Computed values

| Crystal | Symmetry | Method | Result |
|---|---|---|---|
| tetragonal SiTe4Tl2Zn | I-42m | r²SCAN+rVV10 | Bader volume averaged over Tl sites 28.4 Å3; Bader volume averaged over Zn sites 16.3 Å3; Bader volume averaged over Si sites 15.9 Å3; Bader volume averaged over Te sites 38.2 Å3 |
| hexagonal CCr4P2 | P-62m | r²SCAN | Bader volume averaged over Cr sites 9.5 Å3; Bader volume averaged over C sites 10.6 Å3; Bader volume averaged over P sites 17.0 Å3 |
| orthorhombic LaSi4Y2Zn4 | Immm | r²SCAN | Bader volume averaged over La sites 21.5 Å3; Bader volume averaged over Y sites 16.6 Å3; Bader volume averaged over Zn sites 17.0 Å3; Bader volume averaged over Si sites 21.9 Å3 |
| tetragonal AlCu4Ge3Y2 | P-4m2 | r²SCAN | Bader volume averaged over Y sites 15.5 Å3; Bader volume averaged over Cu sites 16.3 Å3; Bader volume averaged over Al sites 9.7 Å3; Bader volume averaged over Ge sites 20.0 Å3 |
| monoclinic OTi5 | C2/c | r²SCAN | Bader volume averaged over Ti sites 15.9 Å3; Bader volume averaged over O sites 9.5 Å3 |
| monoclinic GeO2V | C2/m | r²SCAN+U | Bader volume averaged over Ge sites 17.3 Å3; Bader volume averaged over V sites 7.7 Å3; Bader volume averaged over O sites 11.7 Å3 |
| La12ZnSi5 | Immm | r²SCAN | Bader volume averaged over La sites 29.6 Å3; Bader volume averaged over Zn sites 38.2 Å3; Bader volume averaged over Si sites 29.8 Å3 |
| hexagonal Mo4PZr9 | P6_3/mmc | r²SCAN | Bader volume averaged over Zr sites 18.9 Å3; Bader volume averaged over Mo sites 23.0 Å3; Bader volume averaged over P sites 24.4 Å3 |